Simulation summary

[r²SCAN] AgGeF₆ (#2): mass-specific isochoric heat capacity at 298 K = 0.554 J/(g K)
[r²SCAN] Ca2GeO4 (P21/c): mass-specific isochoric heat capacity at 298 K = 0.627 J/(g K)
[r2SCAN+rVV10] K3NbS4 (Pnma): mass-specific isochoric heat capacity at 298 K = 0.544 J/(g K)
[r²SCAN] K₃ZnNO₃Cl₄ (#62): mass-specific isochoric heat capacity at 298 K = 0.648 J/(g K)
[r2SCAN+rVV10] C10H12Br2CuN4O2 (P-1): mass-specific isochoric heat capacity at 298 K = 0.721 J/(g K)
[r2SCAN+U] BaTm2NiO5 (Immm): mass-specific isochoric heat capacity at 298 K = 0.305 J/(g K)
[r²SCAN] DyTaO4 (C2/c): mass-specific isochoric heat capacity at 298 K = 0.278 J/(g K)
[r²SCAN] CdAs₂O₆ (#162): mass-specific isochoric heat capacity at 298 K = 0.434 J/(g K)
[r²SCAN] ScNbO₄ (scandium niobium oxide) (#12): mass-specific isochoric heat capacity at 298 K = 0.556 J/(g K)
[r²SCAN] ScAlO3 perovskite (Pnma): mass-specific isochoric heat capacity at 298 K = 0.721 J/(g K)
[r2SCAN+rVV10] CsDyZnTe₃ (cesium dysprosium zinc telluride) (#63): mass-specific isochoric heat capacity at 298 K = 0.197 J/(g K)
[r²SCAN] Ba₂P₂TeO₉ (#2): mass-specific isochoric heat capacity at 298 K = 0.406 J/(g K)
[r²SCAN] AgAlSi3O8 (P-1): mass-specific isochoric heat capacity at 298 K = 0.594 J/(g K)
[r²SCAN] LiBr·H₂O (#63): mass-specific isochoric heat capacity at 298 K = 0.784 J/(g K)
[r2SCAN+rVV10] In₂Y₂SeS₃ (#156): mass-specific isochoric heat capacity at 298 K = 0.326 J/(g K)
[r²SCAN] RbYO₂ (rubidium yttrium oxide) (#166): mass-specific isochoric heat capacity at 298 K = 0.420 J/(g K)